First-principles data

PBEsol on HSE06 geometries predicts that the W_Hf–Si_Hf pair in ordered Hf₀.₅Zr₀.₅O₂ [Pc, no. 7] (polar orthorhombic phase, Hf and Zr in alternate (001) planes, charge -1, spin 3/2, about C1 symmetry, nucleus: O with 1 Zr at 2.09 Å, 1 W at 2.13 Å and 1 Hf at 2.14 Å, 2.13 Å from the atom with the most spin) (remark: the sign means little, as η is near 1) has an electric quadrupole interaction constant eQV_zz/h of O-17 of -1.97 MHz.
r2SCAN on HSE06 geometries predicts that Sn on Hf's site next to Ta on Hf's site in monoclinic HfO2 [P21/c] (charge 0, spin 1/2, about C1 symmetry, nucleus: O with 3 Hf at 2.10 to 2.21 Å and 1 Sn at 2.36 Å, 2.36 Å from the atom with the most spin) (remark: this charge is never the stable one) has an electric quadrupole interaction constant eQV_zz/h of O-17 of -1.50 MHz and an integrated spin magnetization in the atom's Voronoi volume of 0.058 electrons.
r2SCAN on HSE06 geometries predicts that Ge on Zr's site next to Nb on Zr's site in monoclinic ZrO2 [P21/c] (charge -2, spin 1/2, about C1 symmetry, nucleus: O with 1 Nb at 2.15 Å and 3 Zr at 2.17 to 2.28 Å, 2.15 Å from the atom with the most spin) has an electric quadrupole interaction constant eQV_zz/h of O-17 of -0.98 MHz and an integrated spin magnetization in the atom's Voronoi volume of 0.027 electrons.
HSE gives the Va_Si–S_O pair in α-quartz SiO₂ [P3₂21, no. 154] (charge +1, spin 1/2, about C1 symmetry, nucleus: O with 1 Si at 1.59 Å, 2.07 Å from the atom with the most spin) (remark: this charge is never the stable one; the sign means little, as η is near 1) an electric quadrupole interaction constant eQV_zz/h of O-17 of -5.16 MHz and an asymmetry parameter η of 0.90.
r2SCAN on HSE06 geometries gives the Mg_Al–Mg_Al pair in alpha-Al₂O₃ [R3̄c, no. 167] (charge +1, spin 3/2, about C1 symmetry, nucleus: O with 4 Al at 1.87 to 2.03 Å, 3.84 Å from the atom with the most spin) (remark: the ground state is unsure) an electric quadrupole interaction constant eQV_zz/h of O-17 of 1.19 MHz and an integrated spin magnetization in the atom's Voronoi volume of 0.095 electrons.
PBEsol on HSE06 geometries predicts that the point defect Mo_Ti in rutile TiO₂ [P4₂/mnm, no. 136] (charge 0, spin 1, about C2h symmetry, nucleus: O with 2 Ti at 1.89 to 1.95 Å and 1 Mo at 2.05 Å, 2.05 Å from the atom with the most spin, mean of 2 alike) (remark: the sign means little, as η is near 1) has an electric quadrupole interaction constant eQV_zz/h of O-17 of 1.44 MHz.
r2SCAN on HSE06 geometries predicts that the La_Zr–F_O pair in ZrSiO₄ [I4₁/amd, no. 141] (charge +1, spin 1/2, about C1 symmetry, nucleus: O with 1 Si at 1.65 Å and 1 Zr at 2.11 Å, with the most spin) (remark: the defect's images may have set the spin's place) has an electric quadrupole interaction constant eQV_zz/h of O-17 of -7.65 MHz and an integrated spin magnetization in the atom's Voronoi volume of 0.487 electrons.
r2SCAN on HSE06 geometries predicts that the N_O–Al_Ge pair in α-quartz GeO₂ (charge 0, spin 1, about C1 symmetry, nucleus: O with 2 Ge at 1.75 Å, 3.18 Å from the atom with the most spin) has an electric quadrupole interaction constant eQV_zz/h of O-17 of -7.09 MHz and an integrated spin magnetization in the atom's Voronoi volume of 0.011 electrons.
DD-PBE0 on HSE06 geometries gives the point defect Rh_Sn in rutile SnO₂ [P4₂/mnm, no. 136] (charge +1, spin 1, about D2h symmetry, nucleus: O with 1 Rh at 1.96 Å and 2 Sn at 2.10 to 2.13 Å, 1.96 Å from the atom with the most spin, mean of 4 alike) (remark: the sign means little, as η is near 1) an electric quadrupole interaction constant eQV_zz/h of O-17 of 5.36 MHz.
r2SCAN on HSE06 geometries gives the Ti_Mg–B_Mg pair in magnesium oxide (MgO) (charge 0, spin 3/2, about C1 symmetry, nucleus: O with 1 B at 1.54 Å and 5 Mg at 2.08 to 2.33 Å, 4.44 Å from the atom with the most spin) (remark: a state with opposed spins is lower; the ground state is unsure) an electric quadrupole interaction constant eQV_zz/h of O-17 of -4.16 MHz and an integrated spin magnetization in the atom's Voronoi volume of 0.043 electrons.
r2SCAN on HSE06 geometries gives the Va_O–B_Si pair in hafnon (HfSiO₄) (charge 0, spin 1/2, about Cs symmetry, nucleus: O with 1 Si at 1.63 Å and 2 Hf at 2.10 to 2.26 Å, 2.1 Å from the atom with the most spin) an electric quadrupole interaction constant eQV_zz/h of O-17 of -2.79 MHz and an integrated spin magnetization in the atom's Voronoi volume of 0.013 electrons.
r2SCAN on HSE06 geometries predicts that the Va_La–Hf_La pair in A-La₂O₃ (charge +1, spin 1/2, about C1 symmetry, nucleus: O with 1 O at 1.33 Å and 2 La at 2.63 to 2.79 Å, part of the defect and with the most spin) (remark: a lower, rearranged state exists) has an electric quadrupole interaction constant eQV_zz/h of O-17 of 16.3 MHz and an integrated spin magnetization in the atom's Voronoi volume of 0.531 electrons.